DFT results

| compound | symmetry | method | remark | average ε∞ | direction-averaged n(0) |
|---|---|---|---|---|---|
| BeZnCd2Se4 | #111 | LDA | doubtful | 7.536 | 2.745 |